Relaxed structures from a DFT study of NH3 adsorbed on Mo(321) precovered with 1.8 acac per nm²

They can include metastable forms and reference structures, such as a clean host or a free molecule. Learned potentials proposed many of the starting structures, and made any amorphous part.

A slab (C15H24Mo99NO6), relaxed in rev-vdW-DF2 with the first 45 atoms held:
145
Lattice="13.6343 0 0 -5.9991 12.2436 0 0 0 27.5" pbc="T T F"
Mo 0 0 6
Mo 2.363 1.36 6
Mo 4.727 2.721 6
Mo 7.09 4.081 6
Mo 9.453 5.442 6
Mo -1.818 6.802 6
Mo 0.545 8.162 6
Mo 2.909 9.523 6
Mo 5.272 10.883 6
Mo 9.271 0.291 6.841
Mo 11.635 1.652 6.841
Mo 0.364 3.012 6.841
Mo 2.727 4.373 6.841
Mo 5.09 5.733 6.841
Mo 7.453 7.093 6.841
Mo -3.818 8.454 6.841
Mo -1.454 9.814 6.841
Mo 0.909 11.175 6.841
Mo 4.908 0.583 7.683
Mo 7.272 1.943 7.683
Mo 9.635 3.304 7.683
Mo -1.636 4.664 7.683
Mo 0.727 6.025 7.683
Mo 3.09 7.385 7.683
Mo 5.454 8.745 7.683
Mo 7.817 10.106 7.683
Mo -3.454 11.466 7.683
Mo 0.545 0.875 8.525
Mo 2.909 2.235 8.525
Mo 5.272 3.595 8.525
Mo 7.635 4.956 8.525
Mo 9.998 6.316 8.525
Mo -1.272 7.677 8.525
Mo 1.091 9.037 8.525
Mo 3.454 10.397 8.525
Mo 5.817 11.758 8.525
Mo 9.817 1.166 9.366
Mo 12.18 2.526 9.366
Mo 0.909 3.887 9.366
Mo 3.272 5.247 9.366
Mo 5.636 6.608 9.366
Mo 7.999 7.968 9.366
Mo -3.272 9.328 9.366
Mo -0.909 10.689 9.366
Mo 1.454 12.049 9.366
Mo 3.085 0.124 10.223
Mo 5.451 1.48 10.214
Mo 7.823 2.831 10.22
Mo 10.179 4.192 10.219
Mo -1.099 5.56 10.223
Mo 1.27 6.911 10.222
Mo 3.631 8.279 10.221
Mo 6.003 9.622 10.215
Mo -5.273 11.002 10.212
Mo 12.378 0.394 11.025
Mo 8.218 5.852 11.047
Mo -3.075 7.204 11.026
Mo 4.022 11.291 11.04
Mo 1.1 1.788 11.077
Mo 3.477 3.153 11.074
Mo 5.846 4.503 11.068
Mo -0.712 8.591 11.076
Mo 1.661 9.941 11.068
Mo 8 0.679 11.862
Mo 10.367 2.049 11.915
Mo -0.925 3.401 11.888
Mo 1.433 4.78 11.883
Mo 3.806 6.157 11.915
Mo 6.188 7.482 11.852
Mo 8.549 8.851 11.914
Mo -2.727 10.227 11.907
Mo -0.354 11.615 11.879
Mo 6.548 10.473 12.743
Mo 3.658 0.975 12.767
Mo 6.037 2.329 12.788
Mo 8.37 3.708 12.768
Mo 10.772 5.059 12.769
Mo -0.524 6.402 12.791
Mo 1.813 7.761 12.767
Mo 4.223 9.152 12.776
Mo -4.726 11.888 12.788
Mo 12.899 1.24 13.547
Mo 1.632 2.671 13.467
Mo 3.946 3.994 13.464
Mo 6.304 5.356 13.456
Mo -2.536 8.034 13.539
Mo -0.18 9.441 13.468
Mo 2.102 10.802 13.465
Mo 8.72 6.771 13.575
Mo 4.531 12.197 13.558
Mo -2.18 10.971 14.228
Mo 6.234 0.275 14.319
Mo 8.531 1.525 14.321
Mo 10.848 3.032 14.282
Mo 4.435 7.031 14.268
Mo 6.723 8.319 14.346
Mo -4.62 9.835 14.272
Mo -0.315 4.183 14.37
Mo 1.973 5.646 14.38
C 11.789 0.58 15.599
C -3.629 7.456 15.617
C -2.64 8.545 15.748
C 10.313 0.675 15.799
C 12.783 1.658 15.755
O -1.342 2.982 15.845
C 8.526 7.529 15.817
O -3.116 9.874 15.816
O 9.768 1.989 15.903
O 3.133 6.59 15.897
O 7.961 8.836 15.925
H 6.183 11.858 15.939
O 0.723 5.222 15.992
H 10.41 6.502 15.974
H 4.594 1.513 16.075
N 5.35 0.87 16.349
H 0.734 0.396 16.506
H 1.113 2.134 16.535
H -1.011 7.32 16.451
H -0.679 9.062 16.502
C 0.311 1.393 16.688
H 8.367 5.567 16.708
C -1.459 8.299 16.661
H 4.113 10.962 16.681
H 6.892 6.547 16.846
H 2.665 11.979 16.847
H 4.944 0.13 16.932
H 6.021 1.399 16.917
C 7.992 6.587 16.88
C 3.767 11.99 16.866
C 2.881 6.846 17.164
C 0.751 5.526 17.273
H 3.945 8.686 17.275
H -1.341 5.215 17.611
H -0.025 1.45 17.743
H -1.777 8.334 17.722
C 1.766 6.319 17.82
H 4.871 7.285 17.824
C 3.866 7.74 17.839
H 10.104 0.067 17.869
H 8.306 6.925 17.885
C -0.376 4.997 18.097
H -0.319 3.9 18.171
H 1.669 6.562 18.878
H 3.582 7.954 18.876
H -0.367 5.429 19.105

A slab (C15H24Mo99NO6), relaxed in rev-vdW-DF2 with the first 45 atoms held:
145
Lattice="13.6343 0 0 -5.9991 12.2436 0 0 0 27.5" pbc="T T F"
Mo 0 0 6
Mo 2.363 1.36 6
Mo 4.727 2.721 6
Mo 7.09 4.081 6
Mo 9.453 5.442 6
Mo -1.818 6.802 6
Mo 0.545 8.162 6
Mo 2.909 9.523 6
Mo 5.272 10.883 6
Mo 9.271 0.291 6.841
Mo 11.635 1.652 6.841
Mo 0.364 3.012 6.841
Mo 2.727 4.373 6.841
Mo 5.09 5.733 6.841
Mo 7.453 7.093 6.841
Mo -3.818 8.454 6.841
Mo -1.454 9.814 6.841
Mo 0.909 11.175 6.841
Mo 4.908 0.583 7.683
Mo 7.272 1.943 7.683
Mo 9.635 3.304 7.683
Mo -1.636 4.664 7.683
Mo 0.727 6.025 7.683
Mo 3.09 7.385 7.683
Mo 5.454 8.745 7.683
Mo 7.817 10.106 7.683
Mo -3.454 11.466 7.683
Mo 0.545 0.875 8.525
Mo 2.909 2.235 8.525
Mo 5.272 3.595 8.525
Mo 7.635 4.956 8.525
Mo 9.998 6.316 8.525
Mo -1.272 7.677 8.525
Mo 1.091 9.037 8.525
Mo 3.454 10.397 8.525
Mo 5.817 11.758 8.525
Mo 9.817 1.166 9.366
Mo 12.18 2.526 9.366
Mo 0.909 3.887 9.366
Mo 3.272 5.247 9.366
Mo 5.636 6.608 9.366
Mo 7.999 7.968 9.366
Mo -3.272 9.328 9.366
Mo -0.909 10.689 9.366
Mo 1.454 12.049 9.366
Mo 3.084 0.124 10.226
Mo 5.457 1.473 10.215
Mo 7.816 2.84 10.217
Mo 10.175 4.192 10.22
Mo -1.088 5.558 10.22
Mo 1.28 6.918 10.222
Mo 3.631 8.276 10.209
Mo 6 9.634 10.211
Mo -5.268 10.996 10.216
Mo 1.108 1.772 11.032
Mo 8.209 5.858 11.039
Mo -3.078 7.201 11.022
Mo 4.01 11.29 11.028
Mo 12.384 0.413 11.077
Mo 3.462 3.145 11.08
Mo 5.833 4.495 11.072
Mo -0.702 8.582 11.07
Mo 1.67 9.934 11.051
Mo -0.906 3.401 11.848
Mo 7.999 0.705 11.921
Mo 10.361 2.061 11.915
Mo 1.457 4.785 11.931
Mo 3.826 6.155 11.898
Mo 6.179 7.488 11.851
Mo 8.556 8.859 11.912
Mo -2.722 10.221 11.919
Mo -0.352 11.576 11.855
Mo -0.556 6.456 12.749
Mo 3.693 0.959 12.756
Mo 5.983 2.348 12.764
Mo 8.382 3.755 12.776
Mo 10.784 5.044 12.752
Mo 1.843 7.806 12.786
Mo 4.224 9.129 12.766
Mo 6.529 10.497 12.772
Mo -4.703 11.888 12.774
Mo 12.902 1.277 13.463
Mo 1.614 2.615 13.546
Mo 6.288 5.406 13.467
Mo -2.526 8.005 13.547
Mo -0.19 9.467 13.457
Mo 4.539 12.108 13.549
Mo 4.007 4.046 13.578
Mo 8.726 6.778 13.559
Mo 2.174 10.859 13.588
Mo 1.992 5.609 14.249
Mo 6.195 0.15 14.348
Mo 8.451 1.705 14.254
Mo 10.952 2.842 14.278
Mo -0.422 4.173 14.345
Mo 4.457 7.084 14.326
Mo 6.73 8.322 14.347
Mo -4.638 9.84 14.251
Mo -2.112 10.991 14.271
O 3.196 4.225 15.545
C 9.975 7.416 15.593
C 3.427 11.543 15.597
C 10.439 0.37 15.742
C 2.543 2.978 15.66
C -2.65 8.482 15.742
O 9.975 1.705 15.788
C 8.498 7.521 15.81
O -3.104 9.82 15.761
C 1.952 11.666 15.841
O 7.422 0.74 15.91
O 0.614 5.379 15.858
O 7.961 8.835 15.924
H 4.382 1.878 15.956
C 1.14 3.011 16.046
H 10.362 6.455 15.95
H 3.811 10.586 15.97
H 2.906 0.976 16.397
C 3.383 1.968 16.412
C 0.324 4.138 16.395
H 12.407 0.826 16.511
H 0.775 2.065 16.458
N 3.847 6.841 16.515
H -1.07 7.222 16.515
H -0.696 8.957 16.515
H 5.992 11.341 16.554
C 11.588 0.111 16.691
H 8.299 5.558 16.697
H 3.722 5.826 16.67
H 2.959 7.302 16.746
C -1.496 8.221 16.681
H 1.682 9.746 16.797
H 6.862 6.582 16.874
C 7.963 6.589 16.881
C 1.433 10.803 16.975
H 0.339 10.887 17.057
H 4.559 7.191 17.164
H -1.45 4.827 17.413
H 3.503 2.287 17.465
C -0.608 4.137 17.573
H 11.25 0.228 17.739
H -1.834 8.306 17.733
H -1.008 3.129 17.75
H 8.309 6.912 17.881
H 1.879 11.124 17.935
H -0.074 4.46 18.486
